DFT results

| compound | space group | method | remark | formation energy referenced to the Immm phases of GaO and AlO [meV/atom] |
|---|---|---|---|---|
| ordered Al0.75Ga0.25O | No. 5 | DFT-LDA | doubtful: it includes the strain energy of another functional's geometry | -27.96 |